Calculated properties

WC in P-6m2, He migration by the interstitial mechanism, in the fastest direction, along [001], under 1 bar of He, as if the solution stayed dilute and no compound formed by r2SCAN + harmonic transition-state theory (remark: not checked against measurements) -> log10 permeability in atoms/(m·s) at 100 °C -73.6, log10 permeability in atoms/(m·s) at 400 °C -33.6, log10 permeability in atoms/(m·s) at 800 °C -15.1
Re (rhenium) in P6<sub>3</sub>/mmc, F<sub>i</sub> migration, in the fastest direction, along [001], under 1 bar of F2, as if the solution stayed dilute and no compound formed by r2SCAN+rVV10 + harmonic transition-state theory on rescaled r2SCAN geometries and vibrations (remark: not checked against measurements; reaching this path from the most stable site may cost more) -> log10 permeability in atoms/(m·s) at 100 °C -19.0, log10 permeability in atoms/(m·s) at 400 °C -2.7, log10 permeability in atoms/(m·s) at 800 °C 4.9
W (tungsten) in Pm-3n, Br<sub>i</sub> migration, under 1 bar of Br2, as if the solution stayed dilute and no compound formed by r2SCAN+rVV10 + harmonic transition-state theory on rescaled r2SCAN geometries and vibrations (remark: not checked against measurements; the small cell strains the saddle, raising its energy) -> log10 permeability in atoms/(m·s) at 100 °C -116.3, log10 permeability in atoms/(m·s) at 400 °C -56.8, log10 permeability in atoms/(m·s) at 800 °C -29.1
CoSi (cobalt monosilicide) in P2<sub>1</sub>3, I<sub>i</sub> migration, at rest I takes a site of Si and pushes that atom out, under 1 bar each of HI and H2, as if the solution stayed dilute and no compound formed by r2SCAN+rVV10 + harmonic transition-state theory on rescaled r2SCAN geometries and vibrations (remark: not checked against measurements; the small cell strains the interstitial, raising its energy; the small cell strains the saddle, raising its energy; one saddle of the network is mostly a move of host atoms, with an assumed prefactor) -> log10 permeability in atoms/(m·s) at 100 °C -186.7, log10 permeability in atoms/(m·s) at 400 °C -96.5, log10 permeability in atoms/(m·s) at 800 °C -54.7
NbAl3 in I4/mmm, P migration by the interstitial mechanism, in the fastest direction, within the (001) plane, under 1 bar each of PH3 and H2, as if the solution stayed dilute and no compound formed by r2SCAN+rVV10 + harmonic transition-state theory on rescaled r2SCAN geometries and vibrations (remark: not checked against measurements) -> log10 permeability in atoms/(m·s) at 100 °C -39.6, log10 permeability in atoms/(m·s) at 400 °C -11.6, log10 permeability in atoms/(m·s) at 800 °C 1.6
TiB<sub>2</sub> (titanium diboride) in P6/mmm, Cl<sub>i</sub> migration, in the fastest direction, within the (001) plane, under 1 bar each of HCl and H2, as if the solution stayed dilute and no compound formed by r2SCAN+rVV10 + harmonic transition-state theory on rescaled r2SCAN geometries and vibrations (remark: not checked against measurements; one hop wasn't confirmed by a DFT saddle, so a barrier may be higher) -> log10 permeability in atoms/(m·s) at 100 °C -172.4, log10 permeability in atoms/(m·s) at 400 °C -88.0, log10 permeability in atoms/(m·s) at 800 °C -48.8
WN (tungsten mononitride) in Pm-3m, S<sub>i</sub> migration, at rest S takes a site of N and pushes that atom out, under 1 bar of S2, as if the solution stayed dilute and no compound formed by PBEsol + harmonic transition-state theory on rescaled r2SCAN geometries and vibrations (remark: not checked against measurements; the lowest interstitial has a host atom off its site, which may take a high barrier to reach; in the undisturbed crystal it would dissolve less, bind to vacancies more strongly and perhaps move faster; one saddle of the network is mostly a move of host atoms, with an assumed prefactor; a lower path may have been missed) -> log10 permeability in atoms/(m·s) at 100 °C -67.0, log10 permeability in atoms/(m·s) at 400 °C -29.5, log10 permeability in atoms/(m·s) at 800 °C -12.1
HfN (hafnium mononitride) in Fm-3m, P<sub>i</sub> migration, at rest P takes a site of N and pushes that atom out, under 1 bar of P2, as if the solution stayed dilute and no compound formed by RPBE + harmonic transition-state theory on rescaled r2SCAN geometries and vibrations (remark: not checked against measurements; the small cell strains the interstitial, raising its energy; the small cell strains the saddle, raising its energy) -> log10 permeability in atoms/(m·s) at 100 °C -92.0, log10 permeability in atoms/(m·s) at 400 °C -43.0, log10 permeability in atoms/(m·s) at 800 °C -20.2